Computed values

With transition-state theory on r2SCAN+rVV10, we obtain for methoxo(methyl)bis(methylcyclopentadienyl)hafnium adsorbed on a full inhibitor layer of trimethoxy(propyl)silane (bound by Si(nPr)(OMe)3 → SiC5H13O2* + CH2O* + ½ H2; 2.0 per nm²) on bare W(110) (1.48 nm² cell) (remark: not checked against measurements; with estimated vibrations) an Arrhenius activation energy of molecular desorption at 250 °C of 1.00 eV, a log₁₀ of the Arrhenius prefactor for desorption of the intact molecule, in s⁻¹, at 250 °C of 18.8, a decadic logarithm of the molecular desorption rate constant in s⁻¹ at 150 °C of 6.8, a decadic logarithm of the molecular desorption rate constant in s⁻¹ at 250 °C of 9.1 and a decadic logarithm of the molecular desorption rate constant in s⁻¹ at 350 °C of 10.6.
With transition-state theory on r2SCAN+rVV10, we obtain for MoO2Cl2 adsorbed on a full inhibitor layer of hexamethyldisilazane (bound by SiMe3(NHSiMe3) + H* → SiC3H9* + SiC3H11N; 2.7 per nm²), less one molecule per cell, on amorphous Al2O3 with 7.2 OH per nm² (1.11 nm² cell) (remark: not checked against measurements; one patch of a glass that a learned potential made; the slab has a lower form; with estimated vibrations) an Arrhenius activation energy of molecular desorption at 400 °C of 1.24 eV, a log₁₀ of the Arrhenius prefactor for desorption of the intact molecule, in s⁻¹, at 400 °C of 17.8, a decadic logarithm of the molecular desorption rate constant in s⁻¹ at 250 °C of 5.8, a decadic logarithm of the molecular desorption rate constant in s⁻¹ at 400 °C of 8.5 and a decadic logarithm of the molecular desorption rate constant in s⁻¹ at 550 °C of 10.2.
With transition-state theory on optB88-vdW//r2SCAN+rVV10, we obtain for MoCl5 adsorbed on a full inhibitor layer of benzenethiol (bound by PhSH + NH2* → C6H5S* + NH3; 3.4 per nm²), less one molecule per cell, on a-Si3N4 surface bearing 4.3 NH2 groups and 4.3 NH groups per nm² (1.16 nm² cell) (remark: not checked against measurements; one patch of a glass that a learned potential made; the slab has a lower form; with estimated vibrations) an Arrhenius activation energy of molecular desorption at 400 °C of 1.35 eV, a decadic logarithm of the molecular desorption rate constant in s⁻¹ at 250 °C of 6.0, a decadic logarithm of the molecular desorption rate constant in s⁻¹ at 400 °C of 9.0 and a decadic logarithm of the molecular desorption rate constant in s⁻¹ at 550 °C of 10.8.
Calculations on MoO2Cl2 adsorbed on a full inhibitor layer of 3-hexyne (bound by hexyne + H* → C6H11*; 2.7 per nm²) on a-TiO2 slab with 4.1 surface OH per nm² (1.46 nm² cell) with transition-state theory on optB88-vdW//r2SCAN+rVV10 (remark: not checked against measurements; one patch of a glass that a learned potential made; with estimated vibrations) yield an Arrhenius activation energy of molecular desorption at 400 °C of 0.67 eV, a decadic logarithm of the molecular desorption rate constant in s⁻¹ at 250 °C of 10.8, a decadic logarithm of the molecular desorption rate constant in s⁻¹ at 400 °C of 12.3 and a decadic logarithm of the molecular desorption rate constant in s⁻¹ at 550 °C of 13.2.
With transition-state theory on optB88-vdW//r2SCAN+rVV10, we obtain for tetrakis(tert-butoxo)hafnium adsorbed on amorphous WO3 with 4.1 OH/nm² (model of the native oxide on W) (1.46 nm² cell) (remark: not checked against measurements; one patch of a glass that a learned potential made) an Arrhenius activation energy of molecular desorption at 250 °C of 1.68 eV, a decadic logarithm of the molecular desorption rate constant in s⁻¹ at 150 °C of 0.9, a decadic logarithm of the molecular desorption rate constant in s⁻¹ at 250 °C of 4.7, a decadic logarithm of the molecular desorption rate constant in s⁻¹ at 350 °C of 7.3 and a decadic logarithm of the molecular desorption rate constant in s⁻¹ at 450 °C of 9.2.
Calculations on bis(ethylcyclopentadienyl)ruthenium adsorbed on pristine Ru(0001) (1.01 nm² cell) with transition-state theory on optB88-vdW//r2SCAN+rVV10 (remark: not checked against measurements; crowded by its periodic images; the adsorbed molecule has a nearly broken bond) yield an Arrhenius activation energy of molecular desorption at 250 °C of 2.27 eV, a decadic logarithm of the molecular desorption rate constant in s⁻¹ at 150 °C of -8.7, a decadic logarithm of the molecular desorption rate constant in s⁻¹ at 250 °C of -3.5, a decadic logarithm of the molecular desorption rate constant in s⁻¹ at 350 °C of 0.0 and a decadic logarithm of the molecular desorption rate constant in s⁻¹ at 450 °C of 2.5.
Calculations on MoO2Cl2 adsorbed on a full inhibitor layer of aniline (bound by aniline + OH* → C6H6N* + H2O; 3.4 per nm²), less one molecule per cell, on a-SiO2 slab with 4.1 surface OH per nm² (1.45 nm² cell) with transition-state theory on optB88-vdW//r2SCAN+rVV10 (remark: not checked against measurements; one patch of a glass that a learned potential made; the slab has a lower form; with estimated vibrations) yield an Arrhenius activation energy of molecular desorption at 400 °C of 0.67 eV, a decadic logarithm of the molecular desorption rate constant in s⁻¹ at 250 °C of 10.8, a decadic logarithm of the molecular desorption rate constant in s⁻¹ at 400 °C of 12.3 and a decadic logarithm of the molecular desorption rate constant in s⁻¹ at 550 °C of 13.2.
Calculations on bis(ethylbenzene)molybdenum adsorbed on a full inhibitor layer of bis(dimethylamino)dimethylsilane (bound by SiMe2(NMe2)2 → SiC6H17N2* + ½ H2; 2.0 per nm²) on pristine Mo(110) (1.54 nm² cell) with transition-state theory on optB88-vdW//r2SCAN+rVV10 (remark: not checked against measurements; a structure isn't fully relaxed; with estimated vibrations) yield an Arrhenius activation energy of molecular desorption at 250 °C of 0.97 eV, a decadic logarithm of the molecular desorption rate constant in s⁻¹ at 150 °C of 6.9, a decadic logarithm of the molecular desorption rate constant in s⁻¹ at 250 °C of 9.1 and a decadic logarithm of the molecular desorption rate constant in s⁻¹ at 350 °C of 10.6.